Computed values

[r²SCAN+rVV10] Co₅Ir (Amm2, no. 38), pressurized to 6 GPa: density of states within about 0.2 eV of the Fermi level = 0.815 states/eV per atom, spin polarisation near the Fermi level = -48.50 %, largest spin moment on one atom = 1.906 μB
[GGA-PBEsol] willemite-II Si3N4 (I-43d), -1% uniaxial strain along [111]: energy relative to the unstrained cell = 1.504 meV/atom, uniaxial stress, positive in tension = -5.048 GPa
[PBE0@PBE] gamma-O₂Te (P2₁2₁2₁, no. 19), +1% isotropic strain within the (100) plane: calculated band gap = 4.75 eV; vs experiment: unstrained O2Te (amorphous): optical gap 3.79 eV (bulk glass)
[GFN1-xTB (tight binding)] NbWMo2S8 (P3m1), +1.5% uniaxial strain along [1-100]: volume = 17.3 Å³ per atom
[GGA-PBEsol] CdO₂Zn (Cm, no. 8), P1 site ordering, fraction of unlike pairs = 54%: volume = 13.9 Å³ per atom
[GGA-PBEsol] L12 Fe₃Ni, -2.4% isotropic strain within the (111) plane: lattice constant a = 3.438 Å, density = 9.253 g/cm³, mean distance to the nearest neighbour = 2.404 Å, shortest distance from Fe to its first shell of neighbours = 2.404 Å, longest distance from Fe to its first shell of neighbours = 2.457 Å, strain normal to the (111) plane = 0.838 %
[SevenNet-l3i5 (machine-learned potential)] Y2GaN3 (P3m1): formation energy = -1.06 eV per atom
[GGA-PBEsol] Bi₅SbTe₉, 2D sheet, isotropic in-plane strain of -1% (remark: doubtful): hole mass (harmonic mean over directions) = 1.152 m_e
[PBE+D3(BJ)] SSeTi (P6̄m2, no. 187), P6̄m2 site ordering, fraction of unlike pairs = 0%: lattice constant a = 3.380 Å, lattice constant c = 11.86 Å, density = 4.497 g/cm³, mean distance to the nearest neighbour = 2.494 Å
[MACE-MPA-0 (machine-learned potential)] CuRh (R3̄m, no. 166): volume = 13.3 Å³ per atom
[PBEsol+D3] GaSe, 2D sheet: ionization energy = 5.88 eV
[r²SCAN0] La2TiO5 (Pnma), +2% biaxial strain in the (010) plane: calculated smallest direct gap = 6.332 eV